Computed values

[PBEsol on HSE06 geometries] diamond cubic Si (Fd-3m), Tc in an interstitial position, charge 0, spin 1/2, about D2d symmetry, nucleus: Si with 4 Si at 2.33 to 2.39 Å and 1 Tc at 2.45 Å, 2.45 Å from the atom with the most spin, mean of 4 alike (remark: not a gapped ground state in this method; sensitive to the k-mesh): spin-up minus spin-down electron count in the atom's Voronoi cell = 0.064 electrons